Computed values

Q: What does rev-vdW-DF2 give for atomic O adsorbed on Ru(0001) precovered with 9.8 CO per nm² (1.02 nm² cell)?
A: The minimum bond length from adsorbed-species oxygen to surface ruthenium is 1.98 Å.